Q: What does r²SCAN+rVV10 give for L-Mg2NF(001) deposited on tetragonal Pb2ZrTiO6(110) [perovskite (100)]?
A: The W_sep is 2.73 J/m2, the minimum interfacial distance is 1.99 angstrom and the interface dipole (ID) is -0.78 eV.

Task: estimate the r²SCAN+rVV10 result for the In(101)/Ta2O5(111) (B-type pentoxide type) interface (remark: this method failed a lab check: a work of adhesion's change between two substrates).
Answer: W_sep 0.44 J/m2, Wad (capped at 2γ_metal) 0.44 J/m2 and wetting angle 99 °

Task: estimate the r²SCAN+rVV10 result for CuZn(110) on O-ended PtCoO2(0001) (delafossite structure) (remark: this method failed its lab check).
Answer: W_sep 2.83 J/m2, Wad (capped at 2γ_metal) 2.83 J/m2 and wetting angle 41 °

Q: What does r²SCAN+rVV10 give for the Cu(001)/N-ended Ta2N(11−21) (ε-Fe2N type) interface?
A: The W_sep is 2.27 J/m2, the Wad (capped at 2γ_metal) is 2.27 J/m2, the wetting angle is 83 ° and the interface spacing is 1.50 angstrom.

Q: What does r²SCAN+rVV10 give for hexagonal Si3N4(11-20) deposited on tetragonal BaMoO4(101)?
A: The W_sep is 2.22 J/m2, the minimum interfacial distance is 1.63 angstrom and the interface dipole (ID) is 2.27 eV.

Task: estimate the r²SCAN+rVV10 result for tetragonal Cr5B3(001) deposited on marcasite-type NiSb2(010).
Answer: W_sep 3.42 J/m2, minimum interfacial distance 2.48 angstrom and Φ(film) − Φ(substrate) -0.32 eV

Q: What does r²SCAN+rVV10 give for Zn(0001) on TiSi(001) (FeB structure)?
A: The W_sep is 2.01 J/m2, the Wad (capped at 2γ_metal) is 1.15 J/m2, the wetting angle is 0 ° and the interface spacing is 1.89 angstrom.

Q: What does r²SCAN+rVV10 give for bcc V(110) deposited on orthorhombic CsS(101) (remark: this method failed a lab check: work of separation)?
A: The W_sep is 2.67 J/m2.

Task: estimate the r²SCAN+rVV10 result for tetragonal MoSi2(110) deposited on orthorhombic AgCuS(001) (remark: this method failed a lab check: work of separation).
Answer: W_sep 2.12 J/m2

Task: estimate the r²SCAN+rVV10 result for A15 Cr3Si(100) deposited on cubic ZnSe2(100) (remark: this method failed a lab check: work of separation).
Answer: W_sep 3.22 J/m2

Task: estimate the r²SCAN+rVV10 result for I4/m Nb5Se4(100) on Fm-3m KBr(100) (remark: this method failed a lab check: work of separation).
Answer: W_sep 0.19 J/m2

Task: estimate the r²SCAN+rVV10 result for C2/m TaSb2(10-1) on Pnnm RuAs2(010) (remark: this method failed a lab check: work of separation).
Answer: W_sep 0.96 J/m2

Task: estimate the r²SCAN+rVV10 result for HfO2(001) [Pbca] deposited on Ruddlesden-Popper Ba2ZrS4(001).
Answer: W_sep 1.00 J/m2, minimum interfacial distance 2.54 angstrom and interface dipole (ID) 3.05 eV

Task: estimate the r²SCAN+rVV10 result for zircon-type ZrSiO4(110) deposited on cubic CoO(100).
Answer: W_sep 1.06 J/m2, minimum interfacial distance 2.06 angstrom and interface dipole (ID) 0.78 eV

Q: What does r²SCAN+rVV10 give for hexagonal Cr2AlC(0001) deposited on rhombohedral Bi4Se3(0001)?
A: The W_sep is 2.66 J/m2, the minimum interfacial distance is 2.38 angstrom and the Φ(film) − Φ(substrate) is -0.21 eV.

Task: estimate the r²SCAN+rVV10 result for tetragonal MnIr(110) deposited on tetragonal HfH2(101).
Answer: W_sep 3.54 J/m2, minimum interfacial distance 1.80 angstrom and Φ(film) − Φ(substrate) 1.21 eV

Q: What does r²SCAN+rVV10 give for C15 HfMo2(100) deposited on tetragonal Na3PaF8(001) (remark: this method failed a lab check: work of separation)?
A: The W_sep is 1.29 J/m2.

Task: estimate the r²SCAN+rVV10 result for trigonal La2O3(0001) deposited on trigonal CaCd2As2(0001).
Answer: W_sep 0.55 J/m2, minimum interfacial distance 2.43 angstrom and interface dipole (ID) -0.65 eV

Task: estimate the r²SCAN+rVV10 result for orthorhombic Bi2O2S(110) deposited on orthorhombic Cd2GeAs4(100).
Answer: W_sep 0.62 J/m2, minimum interfacial distance 2.19 angstrom and interface dipole (ID) -0.92 eV

Q: What does r²SCAN+rVV10 give for TiN(001) on TaC(001) (rock salt structure)?
A: The W_sep is 1.28 J/m2, the Wad (capped at 2γ_metal) is 1.28 J/m2, the wetting angle is 106 ° and the interface spacing is 2.45 angstrom.

Task: estimate the r²SCAN+rVV10 result for trigonal SrZn2As2(0001) deposited on trigonal Ge2Sb2Te5(0001).
Answer: W_sep 0.49 J/m2, minimum interfacial distance 2.84 angstrom and interface dipole (ID) 0.52 eV

Task: estimate the r²SCAN+rVV10 result for the Cr(110)/GeO2(110) (rutile structure) interface (remark: this method failed its lab check).
Answer: W_sep 2.37 J/m2, Wad (capped at 2γ_metal) 2.37 J/m2 and wetting angle 104 °

Task: estimate the r²SCAN+rVV10 result for C49 ZrSi2(010) deposited on antiperovskite Ti3InN(100).
Answer: W_sep 3.91 J/m2, minimum interfacial distance 1.90 angstrom and Φ(film) − Φ(substrate) 1.75 eV

Task: estimate the r²SCAN+rVV10 result for the Pb(111)/Ti2N(101) (anti-rutile type) interface.
Answer: W_sep 2.02 J/m2, Wad (capped at 2γ_metal) 0.93 J/m2, wetting angle 0 ° and interface spacing 2.18 angstrom

Task: estimate the r²SCAN+rVV10 result for the W(110)/B-ended W2B(001) (CuAl2 type) interface.
Answer: W_sep 5.65 J/m2, Wad (capped at 2γ_metal) 5.65 J/m2, wetting angle 64 ° and interface spacing 1.51 angstrom

Task: estimate the r²SCAN+rVV10 result for rock-salt NiO(100) deposited on orthorhombic SrSnO3(010).
Answer: W_sep 2.28 J/m2, minimum interfacial distance 2.08 angstrom and interface dipole (ID) -0.05 eV

Q: What does r²SCAN+rVV10 give for Fm-3m Co2FeAl(111) on R-3m Ge4As2Te7(0001) (remark: this method failed a lab check: work of separation)?
A: The W_sep is 2.22 J/m2.

Q: What does r²SCAN+rVV10 give for hexagonal Si3N4(11-20) deposited on tetragonal ZnSnAs2(101)?
A: The W_sep is 2.07 J/m2, the minimum interfacial distance is 1.88 angstrom and the interface dipole (ID) is 0.58 eV.

Task: estimate the r²SCAN+rVV10 result for the Au(111)/LaAlO3(10−10) (rhombohedral perovskite type) interface (remark: this method failed a lab check: a work of adhesion's change between two substrates).
Answer: W_sep 0.79 J/m2, Wad (capped at 2γ_metal) 0.79 J/m2 and wetting angle 111 °

Task: estimate the r²SCAN+rVV10 result for R-3 CaSnO3(01-12) on Fd-3m Si(110).
Answer: W_sep 1.85 J/m2, minimum interfacial distance 1.62 angstrom and interface dipole (ID) -2.12 eV

Q: What does r²SCAN+rVV10 give for Pna21 CdP2(010) on I-42m Zr3GeO8(001)?
A: The W_sep is 0.51 J/m2, the minimum interfacial distance is 2.24 angstrom and the interface dipole (ID) is 0.17 eV.

Q: What does r²SCAN+rVV10 give for Fm-3m HoS(100) on Pm-3m Ni3Ge(100)?
A: The W_sep is 3.05 J/m2, the minimum interfacial distance is 2.30 angstrom and the Φ(film) − Φ(substrate) is -2.68 eV.